Simulation summary

Within rev-vdW-DF2, trigonal Hf2Sn3S4Se6 in P3m1, no. 156 is found to have a heat of formation of -0.83 eV atom⁻¹. Within hybrid DFT (HSE06), monoclinic Ag3Co3Se5S in Cm, no. 8 is found to have a heat of formation of -0.35 eV atom⁻¹.